Sn3SiO8 [C222] / GGA-PBEsol / formation energy -1.85 eV/atom
indium titanium oxide In2Ti2O7 [C2/m] / vdW-DF / formation energy -2.62 eV/atom
LiBSe2 [I-42d] / PBEsol+D3(BJ) / formation energy -0.56 eV/atom
ZnInPS [R3m] / r²SCAN / formation energy -0.63 eV/atom
LaCr2Ga2 intermetallic [I4/mmm] / GGA-PBEsol / formation energy -0.06 eV/atom
cadmium copper oxide CdCu2O3 [Cmmm] / r²SCAN (remark: doubtful: it includes the strain energy of another functional's geometry) / formation energy -0.75 eV/atom
Mg3Sn2S2Te3 [R3m] / r²SCAN / formation energy -0.79 eV/atom
magnesium cadmium mercury sulfide MgCd2HgS4 [I-42m] / LDA / formation energy -0.79 eV/atom
rock-salt InN [Fm-3m] / MACE-MPA-0 (machine-learned potential) / formation energy 0.25 eV/atom; vs expt.: InN (wurtzite, P63mc): formation enthalpy -4.6 kcal/mol, or -0.0997 eV/atom (298 K)
Li3ClI2 [Imm2] / r²SCAN / formation energy -1.69 eV/atom
SrPtSbAs [P-1] / PET-OMAD-S (machine-learned potential) / formation energy -0.77 eV/atom
beryllium cadmium tin oxide BeCdSnO4 [I-4] / HSE06 / formation energy -1.76 eV/atom
ruthenium nitride Ru2N [I4_1/amd] / GGA-PBEsol / formation energy 0.41 eV/atom
Au2In4Bi intermetallic [I4mm] / PET-OMAD-S (machine-learned potential) / formation energy -0.05 eV/atom
Zr4AuAsO2 [P-6m2] / r²SCAN / formation energy -1.70 eV/atom
Ca4In4AsP3 [Pm] / PET-OMAD-S (machine-learned potential) / formation energy -0.69 eV/atom